{"formula": "rhombohedral ordered Cd0.875Hg0.125S0.875Se0.125", "sg": "#160", "xc": "r²SCAN", "volume [Å³ per atom]": 26}
{"formula": "tetragonal V-Cr-Al compound V3Cr2Al", "sg": "#123", "xc": "r²SCAN+rVV10", "volume [Å³ per atom]": 13}
{"formula": "trigonal barium silver aluminum fluoride (BaAgAlF6)", "sg": "#149", "case": "at 1.5 GPa", "xc": "HSE06", "volume [Å³ per atom]": 16}
{"formula": "triclinic NaZnCdInS4", "sg": "#1", "case": "P1 order with 60% unlike pairs", "xc": "r²SCAN", "volume [Å³ per atom]": 24}
{"formula": "Mg4Sn3", "sg": "Immm", "case": "at 1.5 GPa", "xc": "HSE06", "volume [Å³ per atom]": 23}
{"formula": "triclinic ordered SnCd1.5Hg1.5SeTe3", "sg": "#1", "xc": "GGA-PBEsol", "volume [Å³ per atom]": 31}
{"formula": "monoclinic Sc4S2TeSeCl4", "sg": "#8", "xc": "PET-OMat-S+D3(BJ) (machine-learned potential)", "volume [Å³ per atom]": 24}
{"formula": "orthorhombic In5GaP4Sb2", "sg": "#25", "case": "-0.8% biaxial strain in the (010) plane", "xc": "r²SCAN", "volume [Å³ per atom]": 27}
{"formula": "cubic Ti-Ga compound TiGa7", "sg": "#225", "case": "-0.5% biaxial strain in the (001) plane", "xc": "HSE06", "volume [Å³ per atom]": 17}
{"formula": "VCr2B4", "sg": "Immm", "xc": "MACE-MPA-0 (machine-learned potential)", "volume [Å³ per atom]": 8}
{"formula": "monoclinic Ga5NPAs3", "sg": "#8", "xc": "GFN1-xTB (tight binding)", "volume [Å³ per atom]": 21}
{"formula": "Cu2CoAl4", "sg": "P4/mmm", "xc": "MS1", "volume [Å³ per atom]": 14}
{"formula": "hexagonal copper silver antimonide (CuAg6Sb2)", "sg": "#189", "xc": "SG4", "volume [Å³ per atom]": 19}
{"formula": "monoclinic Sr-Pd-In-Ga compound SrPdIn3Ga", "sg": "#8", "case": "-1.5% uniaxial strain along [010]", "xc": "GGA-PBEsol", "volume [Å³ per atom]": 23}
{"formula": "trigonal barium lead gold arsenide (BaPbAu2As2)", "sg": "#164", "xc": "r²SCAN", "volume [Å³ per atom]": 26}
{"formula": "tetragonal vanadium nickel arsenide (VNi5As)", "sg": "#123", "xc": "GGA-PBEsol", "volume [Å³ per atom]": 12}